Simulation summary

| formula | symmetry | system | functional | remark | ΔE_f [eV] |
|---|---|---|---|---|---|
| ZnPt₄Ca₂Si₃ | P4̄m2, tetragonal | neutral Ca_{Zn} center, 40-atom supercell, referenced to the pure elements | HSE06 | doubtful: it includes the strain energy of another functional's geometry | 0.75 |
| ordered In₀.₂Al₀.₈As₀.₈Sb₀.₂ | R3m, rhombohedral | neutral Cuᵢ center, 40-atom supercell, referenced to the pure elements | HSE06 | doubtful: it includes the strain energy of another functional's geometry | 1.61 |
| Ga₈PdMg₂ | P4/mmm, tetragonal | neutral Pd_{Mg} center, 33-atom supercell, referenced to the pure elements | HSE06 | doubtful: it includes the strain energy of another functional's geometry | -0.69 |
| Sb₂Te₅ | - | neutral Sb_{Te} center (4-fold site) in a sheet, Sb-rich limit, 35-atom supercell | r2SCAN | doubtful: it includes the strain energy of another functional's geometry | 0.56 |
| Ni₈Ge | I4/mmm, tetragonal | neutral Hᵢ center, Ge-rich limit, 27-atom supercell | BEEF-vdW | doubtful: it includes the strain energy of another functional's geometry | 0.29 |
| ordered Hf₀.₂₅Ti₀.₇₅O₂ | Immm, orthorhombic | neutral Hf_{Ti} center (site 1 of 2), 36-atom supercell, referenced to the pure elements | PBEsol | - | -0.88 |
| CoLaMg₂Ba | P4/mmm, tetragonal | neutral V_{Co} center, 30-atom supercell, referenced to the pure elements | HSE06 | doubtful: it includes the strain energy of another functional's geometry | -0.66 |
| ordered Mg₀.₁₂₅Zn₀.₈₇₅S₀.₁₂₅Se₀.₈₇₅ | Cm, monoclinic | neutral Cuᵢ center, 32-atom supercell, referenced to the pure elements | HSE06 | doubtful: it includes the strain energy of another functional's geometry | 2.99 |
| Co₅FeGe₃ | P6₃/mcm, hexagonal | neutral Ge_{Fe} center, 36-atom supercell, referenced to the pure elements | PBEsol | doubtful: the cells may differ in a second way, such as a distortion that only some of them made, so their differences needn't come from the stated change | 0.39 |
| Ga₃Ir₂Ti₃ | P6̄2m, hexagonal | neutral Ti_{Ga} center, 24-atom supercell, referenced to the pure elements | SevenNet-l3i5 (machine-learned potential) | - | 0.30 |
| Sn₂Si₆C₅Ge₃ | Pm, monoclinic | neutral V_{Si} center (site 6 of 6), 32-atom supercell, referenced to the pure elements | MACE-MPA-0 (machine-learned potential) | - | 0.58 |
| Cu₂ThBa₂Se₅ | C2/m, monoclinic | neutral Thᵢ center, 30-atom supercell, referenced to the pure elements | PET-OMat-S (machine-learned potential) | - | 3.59 |
| SrSnS2 | Pmn21 | neutral S vacancy (next to 5 Sn and 1 Sr), 32-atom cell, from the pure elements | N12 | - | 2.25 |
| ZrFe₂O₅ | Cmcm, orthorhombic | neutral V_{O} center (next to 2 Fe and 1 Zr), 48-atom supercell, referenced to the pure elements | r2SCAN+rVV10 | doubtful: it includes the strain energy of another functional's geometry | 4.58 |
| Zn₅MgSe₂Te₄ | P3m1, trigonal | neutral V_{Zn} center (site 2 of 5), 36-atom supercell, referenced to the pure elements | LDA | doubtful: it includes the strain energy of another functional's geometry | 1.97 |
| SiO2 | Cmc21 | neutral O vacancy (site 1 of 5), 24-atom cell, O-rich | r2SCAN | - | 5.26 |
| Pd₃RhCa₄ | P4/mmm, tetragonal | neutral Rh_{Ca} center, 32-atom supercell, referenced to the pure elements | SevenNet-l3i5 (machine-learned potential) | - | 1.88 |
| NiAgCu2Al6 | Cm | neutral Al vacancy (site 5 of 6), 30-atom cell, from the pure elements | r2SCAN+rVV10 | - | 0.86 |
| Ni₄HfMg | F4̄3m, cubic | neutral V_{Ni} center, 24-atom supercell, referenced to the pure elements | r2SCAN | - | 2.03 |
| MnScF₅ | C2/c, monoclinic | neutral Fᵢ center, 28-atom supercell, referenced to the pure elements | r2SCAN+rVV10 | - | -3.25 |
| ordered In₀.₈Ga₀.₂P₀.₆Sb₀.₄ | I4̄m2, tetragonal | neutral Sb_{P} center (next to 4 In), 30-atom supercell, referenced to the pure elements | HSE06 | doubtful: it includes the strain energy of another functional's geometry | 0.25 |
| NiRhBa₂ | R3m, rhombohedral | neutral V_{Ni} center, 28-atom supercell, referenced to the pure elements | PBEsol | - | 1.05 |
| RbGeO₆I | P312, trigonal | neutral Heᵢ center, 27-atom supercell, referenced to the pure elements | r2SCAN | - | 0.09 |
| GaIn₂BAs₄ | Pmm2, orthorhombic | neutral As_{In} center, 32-atom supercell, referenced to the pure elements | r2SCAN+D3(BJ) | - | 1.88 |
| Al₂CuCr | P4/mmm, tetragonal | neutral Cu_{Al} center, 32-atom supercell, referenced to the pure elements | LDA | doubtful: it includes the strain energy of another functional's geometry | 0.83 |
| Cu₈AgNiPt₂ | P2/m, monoclinic | neutral Cu_{Pt} center, 24-atom supercell, referenced to the pure elements | BEEF-vdW | doubtful: it includes the strain energy of another functional's geometry | 0.14 |
| Mo₂W₃Ta₃ | Amm2, orthorhombic | neutral Mo_{Ta} center (next to 2 Mo, 2 Ta and 4 W), 32-atom supercell, referenced to the pure elements | HSE06 | doubtful: it includes the strain energy of another functional's geometry | -0.11 |
| Zn₃IrSc₄ | P4/mmm, tetragonal | neutral Sc_{Zn} center (site 1 of 3), 32-atom supercell, referenced to the pure elements | r2SCAN+rVV10+SOC | - | 1.98 |
| Y₆P₅As | C2/m, monoclinic | neutral V_{P} center (site 1 of 3), 36-atom supercell, referenced to the pure elements | PBEsol | - | 3.23 |
| ordered GaSe₀.₇₅S₀.₂₅ | C2/m, monoclinic | neutral Se_{Ga} center (site 4 of 4), 32-atom supercell, referenced to the pure elements | LDA | doubtful: it includes the strain energy of another functional's geometry | 2.47 |
| InCu₂O₄ | I4₁/a, tetragonal | neutral Heᵢ center, 28-atom supercell, referenced to the pure elements | PBEsol | doubtful | 2.69 |
| InAuNi₄ | F4̄3m, cubic | neutral Ni_{In} center, 24-atom supercell, referenced to the pure elements | r2SCAN+rVV10 | not the ground state; doubtful | 1.24 |